Computed values

[ωB97M-V//r2SCAN+rVV10] α-cristobalite SiO2(101) with 4.9 single silanols per nm², reaction O-SiH(NMe2)2* + NH3 → O-SiH(NH2)(NMe2)* + HNMe2 (co-reactant's ligand exchange; following O-H* + SiH(NMe2)3 → O-SiH(NMe2)2* + HNMe2; the grafted Si is bonded to one O of the surface), 1.63 nm² cell (remark: r2SCAN+rVV10 missed its lab check on barriers; a higher saddle may lie on the way; the saddle covers only a later part of the step; the saddle may be that of another motion): energy barrier from a local minimum to a saddle point, largest along the path = 0.70 eV, transition state energy with respect to the isolated reactants = 0.04 eV
[rev-vdW-DF2//r2SCAN+rVV10] otherwise clean Ge(001)-2×1, reaction CH2* → CH* + H* (decomposition of an adsorbed fragment; the group's H moves to a surface Ge atom that is two bonds from its site) bridging the two atoms of one dimer (Ge and Ge), 2.56 nm² cell (remark: r2SCAN+rVV10 missed its lab check on barriers; other bonds change too; the surface rearranged as it relaxed): ΔE‡ (from the start of the path) = 2.43 eV, activation energy for the back reaction = 0.83 eV